Calculated properties

formula & space group & case & theory & remark & result \\
\hline
CsInI2 & P-3m1 & (10-10) surface, 13.4 Å film & PBEsol & - & electron affinity (EA) 2.78 eV \\
rhombohedral Al$_{4}$CuRu & #166 & Zn$_{\mathrm{Al}}$ defect (10-fold site), 25% Zn doping & PBE & - & D(E) averaged from about 0.4 eV below to about 0.4 eV above E$_{F}$ 0.444 states/eV per atom \\
rhombohedral BeGeAs$_{2}$ & #160 & Bi$_{\mathrm{Ge}}$ defect, substituted fraction x = 1/7 & PBE & - & D(E) averaged from about 0.4 eV below to about 0.4 eV above E$_{F}$ 0.119 states/eV per atom \\
rock-salt LaSb & Fm-3m & - & PBEsol & - & mean Fermi velocity ⟨v$_{F}$⟩ 5.032 10⁵ m/s \\
orthorhombic ordered PtGe$_{0.5}$Si$_{0.5}$ & #31 & - & LDA & - & enthalpy of formation -0.61 eV/atom \\
monoclinic ZnSeO$_{4}$ & #13 & - & PBE & - & a 4.685 Å; b-axis length 5.625 Å; unit-cell edge length c 4.851 Å; density 5.443 g/cm3; nearest-neighbor distance averaged over all atoms 1.821 Å; β (conventional cell) 96.03 degrees \\
monoclinic PdSeS(001) & #14 & 5.7 Å slab & RPBE & doubtful: it includes the strain energy of another functional's geometry & γ$_{surf}$ 0.38 J/m2 \\
monoclinic ordered Sn$_{0.5}$Ge$_{0.5}$Se$_{2}$ & #10 & 2D form, thickness of 2 layers & PBE+D3 & - & electron affinity (EA) 5.67 eV \\
tetragonal CaLiSb & #129 & Bi$_{\mathrm{Sb}}$ defect, +1% biaxial strain in the (001) plane (indexed on the ordered cell), 1 in 8 & PET-OMat-S+D3(BJ) (machine-learned potential) & - & substitutional energy 0.44 eV \\
tetragonal ordered Ge$_{2.5}$Si$_{0.5}$N$_{4}$ & #82 & - & HSE06@PBE & - & calculated widest band gap in the vicinity of the Fermi level 3.276 eV; calculated energy separation between the highest filled and lowest empty states 3.276 eV \\
orthorhombic ordered ZnS$_{0.5}$Se$_{0.5}$ & #26 & - & PBE0@PBE & - & calculated minimum direct energy gap 3.591 eV \\
trigonal ordered AlAs$_{0.5}$Sb$_{0.5}$(11-20) & #156 & 8.4 Å slab & HSEsol & - & electron affinity (EA) 3.68 eV \\
cubic ordered CdTe$_{0.25}$Se$_{0.75}$ & #215 & - & PBE+D3(BJ) & doubtful: it includes the strain energy of another functional's geometry & enthalpy of formation -0.49 eV/atom \\
Cs4HfZrI12 & R-3m & - & PBEsol & - & enthalpy of formation -1.47 eV/atom \\
orthorhombic NiCoMn$_{2}$P$_{2}$(100) & #31 & 3.4 Å slab & PBEsol & - & nearest-neighbor distance averaged over all atoms 2.258 Å; separation of the film's two opposite outermost atomic planes 2.087 Å; minimum nearest-neighbour distance 2.211 Å \\
AlFe & - & thin (110)-oriented layer, around 8 Å in thickness & PBE & - & net magnetic moment μ 0.70 μ_B/atom \\